the Ge + Sr system (two neutral atoms in free space) (lowest electronic state found, spin-unrestricted) was studied in scalar-relativistic r2SCAN, where its total spin squared ⟨S²⟩ at an interatomic distance of 0.3 Å equals 2.00, its total spin squared ⟨S²⟩ at an interatomic distance of 0.35 Å equals 2.01, its total spin squared ⟨S²⟩ at an interatomic distance of 0.4 Å equals 2.01, its total spin squared ⟨S²⟩ at an interatomic distance of 0.45 Å equals 2.01, its total spin squared ⟨S²⟩ at an interatomic distance of 0.5 Å equals 2.01 and its total spin squared ⟨S²⟩ at an interatomic distance of 0.6 Å equals 6.01.

vacant O site in amorphous In2O3 (180-atom sample no. 3) was studied in DFT-r2SCAN (remark: a learned potential made the glass; not checked against measurements), where its average energy across every O site after local relaxation only, relative to the most stable form found, +2 charge state equals 1.27 eV and its energy standard deviation over every O site, q = +2, local relaxation only equals 0.53 eV.

the reaction Ru(PhEt)(chd)* → Ru(chd)* + PhEt* on Ru(10-15) (PhEt: ethylbenzene, chd: 1,3-cyclohexadiene) was studied in harmonic transition-state theory on RPBE//rev-vdW-DF2 (remark: a bond is so stretched that an adsorbate may be little more than its pieces; the barrier may be too low, as DFT didn't follow the whole path), where its log₁₀ of the forward rate constant kf (s⁻¹) at 200 °C equals 12.1, its log₁₀ of the forward rate constant kf (s⁻¹) at 300 °C equals 12.3 and its log₁₀ of the forward rate constant kf (s⁻¹) at 400 °C equals 12.4.

interstitial H near the interface of nitrided SiO2 on 4H-SiC(11-20) (3.8 Å into the 4H-SiC from interface 2, bonded to 1 C + 1 Si at charge +1, bonded to 3 Si at charge -1) was studied in DFT-HSE06 (remark: one site in one model; a metastable level; this method missed its lab check), where its +1/0 CTL referenced to the 4H-SiC VBM equals 2.45 eV, its EC − E(+1/0) for 4H-SiC equals 0.68 eV, its (+1/0) charge transition level above the a-SiO2 VBM equals 5.05 eV, its Ec − E(+1/0), amorphous SiO2 equals 2.43 eV, its 0/-1 CTL referenced to the 4H-SiC VBM equals 1.17 eV and its EC − E(0/-1) for 4H-SiC equals 1.97 eV.

Within r2SCAN+rVV10, La-substituted polar orthorhombic Hf0.5Zr0.5O2 with La on 6.25% of cation sites and 1.56% of the O sites vacant to compensate it ((001) film at -3% biaxial strain, one quasi-random Hf15Zr15La2O63 cell, uniform polarization reversal with the polar and spacer layers swapping roles) is found to have an average relative displacement of anions and cations on polarization reversal of 0.595 Å and a Z* of an anion averaged over its travel of -2.06 e.

Within ωB97M-V//ωB97X-D3(BJ), gaseous Ru(dmbd)(CO) (name: carbonyl(2,3-dimethylbutadiene)ruthenium) is found to have a Ru 4d character of the orbital vacated on vertical ionization of 92 % and a root-mean-square orbital radius r_rms of the electron removed by vertical ionization of 1.2 Å.

Within r2SCAN+rVV10, a 5-atom Ni cluster on Co(0001) (lowest form found, unreacted with the surface) (remark: this method missed its lab check) is found to have a binding energy per atom relative to isolated adatoms (positive = bound) of 0.53 eV, a dissociation energy for loss of one atom as an isolated adatom of 0.85 eV, an E_f/atom, referenced to the bulk metal of 0.53 eV, an Eb = (E_slab + n E_atom − E_cluster/slab)/n of 4.31 eV and a splitting energy into 3-atom + 2-atom adsorbed clusters of 1.04 eV.

A surface Ti atom (bonded to 5 O; 0.6 Å below the surface's top heavy atom; one of 9 alike) of bare anatase TiO2(001) was studied in r2SCAN ΔSCF on r2SCAN+rVV10 geometries (remark: the real surface's full reconstruction is left out; the substrate's Ti line converged slowly; less sure for a transition metal in a compound), where its initial-state contribution to the Ti 2p3/2 core-level shift relative to the substrate peak equals -0.64 eV.

HBr(a) + O(a) → OH(a) + Br(a) on Mo(111) was studied in RPBE//rev-vdW-DF2, where its Ea relative to separately adsorbed reactants equals 0.04 eV.

Within DFT-r2SCAN, hexagonal close-packed osmium (remark: not checked against measurements) is found to have a spin-summed Fermi surface area of 54.6 Å⁻², a ⟨vF⟩ of 8.47 ×10⁵ m/s and a DOS at EF of 0.572 states/(eV atom).

RuO4 adsorbed on a full inhibitor layer of trichloro(propyl)silane (bound by Si(nPr)Cl3 + H* → SiC3H7Cl2* + HCl; 2.6 per nm²) on amorphous Si3N4 with 4.3 NH2 and 4.3 NH per nm² (1.16 nm² cell, gas at 10 Pa) was studied in transition-state theory on optB88-vdW//r2SCAN+rVV10 (remark: not checked against measurements; one patch of a glass that a learned potential made; the slab has a lower form; with estimated vibrations), where its log10(θ) at adsorption-desorption equilibrium for the intact molecule, 250 °C, reactions ignored equals -7.1.

Within CCSD(T)//ωB97X-D3(BJ), gaseous ZrOBr2 (name: dibromooxozirconium) (remark: not checked against measurements) is found to have an ionisation energy (vertical) of 10.99 eV, an adiabatic ionization energy of 10.16 eV, a vertical electron affinity of 1.98 eV, an adiabatic electron affinity of 2.17 eV and a vertical detachment energy of the anion of 2.22 eV.

Within LAK on r2SCAN geometries, a Zn atom (neighbours O at 1.85, 1.93 and 1.96 Å; nearest metal Ga at 2.73 Å; 2.16 Å from the defect) at an O vacancy (charge +1; the missing O was bonded to 4 Zn; nearest metals Zn at 1.8 Å, Zn at 2.0 Å, Zn at 2.2 Å, Zn at 2.7 Å and Zn at 3.6 Å) in amorphous Ga-Zn oxide (Ga:Zn = 1:5) (remark: a learned potential made the glass; this form is never the stable one in HSE06) is found to have a s-projected atomic spin population (PAW sphere) of 0.001 electrons, a spin-up minus spin-down p occupancy of the atom's PAW sphere of 0.008 electrons and a nd↑ − nd↓ in the atom's PAW sphere of 0.009 electrons.

Within DFT-PBEsol, disorder due to antisite defects in intermetallic Al2Y (Fd-3m) (long-range order parameter 0.01, where 1 is ordered and 0 random) (remark: the lattice partly rebuilt itself on relaxing; a cell changed shape, which a film might not allow) is found to have a ρ_calc of 3.71 g/cm^3 and a ΔV/V0 vs. the defect-free crystal with equal site count (uncertainty ≥ 0.5 percentage points) of 7.4 %.

Within ωB97M-V/SMD//B3LYP-D4, the fourth transition state in the aqueous cleavage of the Si-N bond of Si(NHSiH3)2F-NHSiH3 (a cluster model of silicon nitride) by water (helped by H3PO4) (3 further explicit waters, etchant at 1 mol/L, associative path; at this point: Si-O forms) is found to have a Si(central)–N(leaving) Wiberg index of 0.54, an intrinsic atomic orbital (IAO) charge on the Si center of 1.82 e, a q_IAO(leaving N) of -0.93 e and a Si-O WBO (bond being formed) of 0.04.

the reaction MnO2Cl(g) + e⁻ → MnO2(g) + Cl⁻(g) was studied in B2GP-PLYP-D3(BJ)//ωB97X-D3(BJ) (remark: not checked against measurements; a ground state's spin is unsure; spin-contaminated), where its reaction threshold energy from thermochemistry at 0 K equals 0.14 eV.

the gas-phase abstraction reaction of RuCl4 with SiH3 to give RuCl3 and SiH3Cl was studied in r2SCAN-D4//ωB97X-D3(BJ) (remark: the same calculation in ωB97M-V missed its lab check on transition metals' reaction enthalpies; a ground state's spin is unsure), where its ΔHr(T = 298 K) equals -192.0 kJ/mol.

Within r2SCAN+rVV10, a single Zr adatom on suspended graphene containing a divacancy with its 4 edge atoms alternately replaced by N and O (where it lands) (remark: this method missed its lab check) is found to have an out-of-plane distance from the centre plane of the sheet of 0.37 Å.

Within r2SCAN+rVV10, Pt2 cluster adsorbed on the bare (100) surface of distorted cubic TaN (lowest form found, unreacted with the surface) (remark: this method missed its lab check; rests on an intact structure that is metastable against reacting with the surface; the program warned about an electronic state; the slab's magnetism may be an artefact; a soft, vacancy-free slab, unlike the real crystal) is found to have a binding energy per atom relative to isolated adatoms (positive = bound) of 0.29 eV and a dissociation energy for loss of one atom as an isolated adatom of 0.57 eV.

Be replacing C (Be_{C}) in 4H-silicon carbide (on the quasi-cubic site of C, net spin 2 μB at charge +2 and 3 μB at charge +1, in a metastable form at charge +2) was studied in DD-r2SCAN (remark: it has rearranged away from the named sites; one charge is never the lowest (negative U)), where its trap level Et − Ev (+/2+) equals 0.92 eV and its trap depth Ec − Et (+/2+) equals 2.58 eV.

Within dielectric-dependent range-separated hybrid r2SCAN, tungsten ad-atom on a single freestanding sheet of 2H-phase WSe2 (remark: the same atoms are lower as another defect; such values missed their lab check) is found to have a trap level Et − Ev (-/0) of 1.84 eV, a trap depth Ec − Et (-/0) of 0.73 eV and a vacuum-aligned ε(0/-1) of -3.92 eV.

Within B2GP-PLYP-D3(BJ)//ωB97X-D3(BJ), the gas-phase dissociation SiMe2(SiMe3) → SiMe2 + SiMe3 (remark: not checked against measurements) is found to have a bond dissociation energy at 0 K of 2.41 eV.

The reaction O-H* + Hf(NMe2)4 → O-Hf(NMe2)3* + HNMe2 (Hf(NMe2)4 = tetrakis(dimethylamido)hafnium) at a full inhibitor layer of HCOOH (bound by HCOOH + OH* → CHO2* + H2O; 4.1 per nm²), less one molecule per cell, on amorphous SiO2 surface with an OH density of 4.1 nm⁻² (1.45 nm² cell, gas at 10 Pa) was studied in transition-state theory on HSE06-D3(BJ)//r2SCAN+rVV10 (remark: not checked against measurements; from a constrained structure, not a true saddle; one patch of a glass that a learned potential made; the slab has a lower form; with estimated vibrations), where its log10(net TOF / s⁻¹) at 150 °C, without competing reactions equals 3.5, its log10(net TOF / s⁻¹) at 250 °C, without competing reactions equals 1.9 and its log10(net TOF / s⁻¹) at 350 °C, without competing reactions equals 0.7.

Within r2SCAN+rVV10, one Na atom on free-standing single-layer h-BN with a one-ring hole of six atoms, mono-H-terminated at its 6 rim atoms (at the transition state for passing through) is found to have an out-of-plane distance from the centre plane of the sheet of 0.11 Å, a net atomic charge of Na from Bader analysis of 0.76 e, an atomic moment of sodium by Hirshfeld analysis of 0.20 μB, a total magnetisation of 1 μB, a closest Na–H distance of 2.07 Å and a closest Na–B distance of 2.66 Å.

Within r2SCAN + T-matrix and Boltzmann transport, As replacing P (As_{P}) in zinc-blende gallium phosphide (neutral) (remark: this method missed its lab check) is found to have a lattice heat conductivity for 1 × 10¹⁷ defects per cubic centimetre at room temperature of 104 W/(m K), a κ_lat(300 K) at a defect concentration of 1×10¹⁸ cm⁻³ of 103 W/(m K), a 300 K lattice thermal conductivity at a defect density of 1E19 cm-3 of 95.9 W/(m K), a 300 K lattice thermal conductivity at a defect density of 1E20 cm-3 of 66.3 W/(m K) and a phonon thermal conductivity at room temperature and a defect density of 1 × 10²¹ cm⁻³ of 31.8 W/(m K).

Within B3LYP-D4/C-PCM, the first transition state in the aqueous cleavage of the Si-Si bond of Si(OH)-Si at a corner of a ten-atom cage cut from silicon and capped with H, as on a (111) face (a cluster model of silicon) by water (3 further explicit waters, in pure water, associative path; at this point: Si-O forms and H transfer) (remark: the vibrations don't confirm a saddle) is found to have a d(Si–Si) for the bond to the leaving group of 2.815 Å, a silicon–oxygen separation along the forming bond of 1.804 Å and an angle between the incoming and leaving groups at the reaction center of 177 °.

A surface Al atom (bonded to 2 F and 2 O; 2.4 Å below the surface's top heavy atom) of amorphous Al2O3 with 7.2 F atoms/nm² was studied in HSE06 ΔSCF on r2SCAN+rVV10 geometries (remark: its lab check passed, but had no case like this; one small patch, and a learned potential made the glass; the surface is metastable, as it has a lower form; its calibration, in a metal, may not carry over), where its Al 2p3/2 photoelectron peak position on a vacuum-referenced binding-energy scale calibrated with one experimental line equals 81.96 eV.

Within DFT-r2SCAN, tetragonal (P42/nmc) HfO2 with Gd on 6.25% of the cation sites and compensating vacancies on 1.56% of the O sites (clamped to the polar phase's (111) plane at 0% biaxial strain, in its own lowest orientation, one quasi-random Hf30Gd2O63 cell) (remark: not checked against measurements; the tetragonal cell is distorted, and is tetragonal only on average) is found to have an orientationally averaged ε∞ of 4.65.

Within r2SCAN + Boltzmann transport with a constant relaxation time, Mg3Ir (P63/mmc) (r2SCAN structure) (remark: this method missed its lab check on Hall coefficients for a constant mean free path) is found to have an ordinary RH at 295 K (H ∥ a, low-field limit, negative if electron-like) of 2.03 ×10⁻¹⁰ m³/C, an initial slope dρ_H/dB of the ordinary Hall resistivity at 295 K for B ∥ c (negative if electron-like) of 4.43 ×10⁻¹⁰ m³/C and a direction-averaged initial slope dρ_H/dB of the ordinary Hall resistivity at 295 K (negative if electron-like) of 2.83 ×10⁻¹⁰ m³/C.

The reaction O-H* + Hf(NMe2)4 → O-Hf(NMe2)3* + HNMe2 (first ligand exchange) on GaN(0001), with OH on three in four of the top Ga atoms and H2O on the rest (1.05 nm² cell) was studied in RPBE//r2SCAN+rVV10 (remark: r2SCAN+rVV10 missed its lab check on barriers; a barrierless path may exist; a lower path may exist; includes a rearrangement after desorption; the polar slab has an unscreened field), where its overall barrier height, largest energy difference between any state and a later, higher one, counting desorption equals 1.96 eV.

An O atom (bonded to 3 Ga; 3.60 Å from the defect) at an O vacancy (charge +2; the missing O was bonded to 3 In and 1 Ga; nearest metals Ga at 2.1 Å, In at 2.3 Å, In at 2.6 Å, In at 2.6 Å and Ga at 3.3 Å) in reduced-density amorphous InGaZnO4 (ρ = 5.53 g cm⁻³) was studied in DFT-r2SCAN (remark: not checked against measurements; a learned potential made the glass; includes a lasting rearrangement of the glass; without the cell's charged background, about 0.2 eV higher per unit of positive charge; with the core hole its sign may differ), where its O 1s binding energy shift in the initial-state approximation, relative to the O mean in the pristine film equals 0.13 eV and its initial-state O 1s core-level binding energy shift relative to the same atom in the defect-free structure equals -0.03 eV.

Within DFT-r2SCAN, AlN (wurtzite), La content 8.33% of cation sites ((0001) film at +1% biaxial strain, one quasi-random Al44La4N48 cell, single domain) (remark: the same calculation in r2SCAN+rVV10 missed its lab check) is found to have a d33,eff of a clamped film along the film normal of 5.22 pm/V.